First-principles data

According to DFT-r2SCAN, CoPtCu (P3m1) ((0001) biaxial strain, ε = +4.5%) has a DOS within ~0.2 eV of E_F of 0.816 states/eV per atom, a Fermi-surface average of v_F of 3.678 10⁵ m/s, a spin polarization near the Fermi level of -57.20 % and a maximum local spin moment of 2.178 Bohr magnetons.

At the DFT-PBE level, TaV2HfSi4 (Pmmm) (under 4 GPa) shows a DOS within ~0.2 eV of E_F of 0.631 states/eV per atom.

According to DFT-r2SCAN, dhcp gold (initially P63/mmc) has a DOS within ~0.2 eV of E_F of 0.269 states/eV per atom and a Fermi-surface average of v_F of 14.18 10⁵ m/s.

According to DFT-PBE, VSnSe4 (P3m1) (at 1.5 GPa) has a DOS within ~0.2 eV of E_F of 0.416 states/eV per atom, a spin polarization near the Fermi level of 68.80 % and a maximum local spin moment of 1.649 Bohr magnetons.

According to DFT-r2SCAN, Ag2Cu2PF (P4mm) (under 20 GPa) has a DOS within ~0.2 eV of E_F of 0.205 states/eV per atom.

According to DFT-PBEsol, FeCoB2 (I-4m2) has a DOS within ~0.2 eV of E_F of 0.557 states/eV per atom, a spin polarization near the Fermi level of -43.26 % and a maximum local spin moment of 1.419 Bohr magnetons.

At the DFT-PBEsol level, stannite-type copper cobalt tin sulfide (remark: not the ground state) shows a DOS within ~0.2 eV of E_F of 0.470 states/eV per atom, a spin polarization near the Fermi level of -43.00 % and a maximum local spin moment of 1.844 Bohr magnetons.

According to optB88-vdW, Ti5Nb (Pmmm) ((010) biaxial strain, ε = +1.2%) has a DOS within ~0.2 eV of E_F of 1.880 states/eV per atom and a mean in-plane stress σ_∥ (positive = tensile) of 0.178 GPa.

At the DFT-PBEsol level, VW (Cmmm) ((001) biaxial strain, ε = -3%) shows a DOS within ~0.2 eV of E_F of 0.858 states/eV per atom and a Fermi-surface average of v_F of 5.137 10⁵ m/s.

According to DFT-PBE, TiTaO4 (I-4m2) (+3% uniaxial deformation along [100], cell otherwise fixed) has a DOS within ~0.2 eV of E_F of 0.610 states/eV per atom, a spin polarization near the Fermi level of 86.91 %, a maximum local spin moment of 0.672 Bohr magnetons, an elastic strain energy of 7.651 meV per atom and a uniaxial tensile stress (negative in compression) of 7.568 GPa.

According to SCAN, VTaSiN (R3m) (under 1.5 GPa) has a DOS within ~0.2 eV of E_F of 0.893 states/eV per atom and a Fermi-surface average of v_F of 3.004 10⁵ m/s.

At the WC level, ruthenium tetraboride (Pnnm) shows a DOS within ~0.2 eV of E_F of 0.241 states/eV per atom.

At the DFT-r2SCAN level, ZrWS4 (P-6m2) (-2% biaxial strain in the (0001) plane) (remark: doubtful: the average over energy may be far from the value at the Fermi level itself, and can even change the other way) shows a DOS within ~0.2 eV of E_F of 0.144 states/eV per atom.

According to DFT-PBEsol, NiAl2B6 (C2/m) has a DOS within ~0.2 eV of E_F of 0.225 states/eV per atom.

According to revPBE, PdPt5Ge3 (Amm2) (+3.6% shear deformation between [100] and [001]) has a DOS within ~0.2 eV of E_F of 0.214 states/eV per atom.

At the DFT-PBE level, Ta3Ru2 (P4/mmm) ((100) biaxial strain, ε = -1%) shows a DOS within ~0.2 eV of E_F of 0.913 states/eV per atom.